crystal	symmetry	case	functional	remark	E_f [eV]
LiMnO2	Fddd	neutral H interstitial defect, 32-site supercell, all Δμ = 0 relative to the elemental phases	WC	doubtful: it includes the strain energy of another functional's geometry	1.10
CaGa2GeTe	P63mc	neutral O interstitial defect, 30-site supercell, all Δμ = 0 relative to the elemental phases	DFT-PBE	-	-3.62
KFe2S3	Cmcm	neutral native Fe interstitial, 24-site supercell, all Δμ = 0 relative to the elemental phases	DFT-PBEsol	doubtful	1.02
TaNbRu6	P4/mmm	neutral Nb antisite on the Ta site, 32-site supercell, all Δμ = 0 relative to the elemental phases	vdW-DF-cx	doubtful: it includes the strain energy of another functional's geometry	0.22
paraelectric SbSI	Pnma	neutral Sb-on-S antisite, 24-atom cell, from the pure elements	rev-vdW-DF2	-	1.78
ZnCd3O4	P-43m	neutral vacancy on the Cd sublattice, 32-site supercell, all Δμ = 0 relative to the elemental phases	DFT-r2SCAN	-	5.40
Li2HgI4	P-42m	neutral vacancy on the I sublattice, 28-site supercell, all Δμ = 0 relative to the elemental phases	DFT-PBE	-	1.87
VTa2NbO8	Cmm2	neutral Nb antisite on the Ta site (site 1 of 2), 24-site supercell, all Δμ = 0 relative to the elemental phases	DFT-PBE	-	0.46
calcite-type InBO3	R-3c	neutral vacancy on the In sublattice, 40-site supercell, all Δμ = 0 relative to the elemental phases	vdW-DF	doubtful: it includes the strain energy of another functional's geometry	8.96
NbWMo	P3m1	neutral W-on-Nb antisite, 27-atom cell, from the pure elements	DFT-PBEsol	-	0.15
Si2AsP	-	neutral As antisite on the P site (site 1 of 3) in a sheet, 36-site supercell, all Δμ = 0 relative to the elemental phases	DFT (LDA)	doubtful: it includes the strain energy of another functional's geometry	0.15
HfGeSi2O8	Pmm2	neutral Ge antisite on the Si site (site 2 of 4), 24-site supercell, all Δμ = 0 relative to the elemental phases	revPBE	doubtful: it includes the strain energy of another functional's geometry	3.91
HfSTe	-	neutral vacancy on the Te sublattice in a sheet, +2.4% in-plane biaxial strain, 36-atom supercell, referenced to the pure elements	PW91	doubtful: it includes the strain energy of another functional's geometry	2.20
LuGaO3	C2/m	neutral vacancy on the Lu sublattice, 30-site supercell, all Δμ = 0 relative to the elemental phases	DFT-r2SCAN	doubtful: it includes the strain energy of another functional's geometry	14.65
BeZn3O4	I-42m	neutral vacancy on the Be sublattice, 32-site supercell, all Δμ = 0 relative to the elemental phases	DFT-PBE	doubtful: it includes the strain energy of another functional's geometry	8.64
TaNbO5	Pm	neutral vacancy on the O sublattice (next to 1 Nb and 1 Ta), biaxially strained by +2.4% in the (001) plane (ordered-cell indices), supercell of 28 atoms, chemical potentials of the pure elements	rev-vdW-DF2	doubtful: it includes the strain energy of another functional's geometry	5.85